Y2CoPtC in P4/mmm, Zn at the Co position, 1 out of 6 / MS0 (remark: doubtful: it includes the strain energy of another functional's geometry) / substitution energy: 0.8 eV
Cr6GaGe in Pm-3, Sn at the Ga position, 1 out of 4 / PET-MAD-S 1.6 (machine-learned potential) / substitution energy: 1.7 eV
MgCd3Zn2Se6 in Cm, As substituting for Se (site 4 of 6), 1 in 18 / PBEsol / substitution energy: 2.2 eV
HfNbSn2S8 in P3m1, Sb substituting for Sn (site 2 of 2), 1 in 6 / PBEsol (remark: doubtful: it includes the strain energy of another functional's geometry) / substitution energy: 0.9 eV
TaMoSe2Te2 in P3m1, Br at the Te position (site 1 of 4), 1 out of 12 / r2SCAN+rVV10 (remark: doubtful: it includes the strain energy of another functional's geometry) / substitution energy: 0.2 eV
Hf3Te2 in I4/mmm, In at the Hf position (10-fold site), 1 out of 15 / rev-vdW-DF2 / substitution energy: 0.9 eV
Mg2ScTi3S8 in R-3m, N substituting for S (next to 1 Mg and 3 Ti), 1 in 16 / PBEsol / substitution energy: 0.4 eV
NaAlPO4F in C2/c, Ge at the P position, 1 out of 4 / r2SCAN+rVV10 / substitution energy: 5.4 eV
RuAl2 in I4/mmm, Hg at the Al position, 1 out of 18 / MACE-MPA-0+D3(BJ) (machine-learned potential) / substitution energy: 2.3 eV
HfSnS2Te2 in P3m1, As at the Te position (site 4 of 4), 1 out of 12 / HSE06+D3(BJ) (remark: doubtful: it includes the strain energy of another functional's geometry) / substitution energy: 0.9 eV
La5AlSe8 in I-4, Br at the Se position (site 1 of 2), 1 out of 16 / rev-vdW-DF2 (remark: doubtful: it includes the strain energy of another functional's geometry) / substitution energy: 0.3 eV
Ba2LaTaO6 in R-3, Te at the Ta position, 1 out of 4 / PBEsol / substitution energy: 7.1 eV
BaPtPd2Ga4 in R-3m, Al at the Ga position (13-fold site), 1 out of 16 / r2SCAN / substitution energy: -0.7 eV
TiSiC2 in P63mc, Sb at the Si position, 1 out of 8 / PBEsol / substitution energy: 2.7 eV
beta1-Cu3Al, Si at the Cu position (next to 4 Al and 4 Cu), 1 out of 24 / PBEsol / substitution energy: 0.6 eV
In2GaAlSb4 in P-4m2, Zn at the Ga position, 1 out of 4 / r2SCAN / substitution energy: 0.5 eV
HfSnO4 in Pmmm, Bi at the Hf position (site 2 of 2), 1 out of 4 / PBEsol / substitution energy: 8.2 eV
Y2MnPt3Al4 in C222, Cd at the Al position (site 2 of 3), 1 out of 12 / MACE-MPA-0 (machine-learned potential) / substitution energy: 1.4 eV
SrCu2O3 in Cmmm, N at the O position (3-fold site), 1 out of 18 / r2SCAN / substitution energy: 3.6 eV
AgBiSnS4 in Imma, Sb at the Sn position, 1 out of 4 / r2SCAN+D3(BJ)-ATM / substitution energy: 1.1 eV
SrCuO2 in Cmcm, Al at the Cu position, 1 out of 8 / PBEsol / substitution energy: -3.7 eV
kesterite copper zinc germanium sulfide in I-4, Pt at the Zn position, 1 out of 5 / LDA (remark: doubtful: it includes the strain energy of another functional's geometry) / substitution energy: 2.3 eV
Zn2Al7 in P-31m, Ni at the Zn position, 1 out of 6 / rMS-RPBEl (remark: doubtful: it includes the strain energy of another functional's geometry) / substitution energy: -0.8 eV
epsilon-FeSi-type nickel monosilicide, Mn at the Si position, 1 out of 16 / PBEsol / substitution energy: -0.3 eV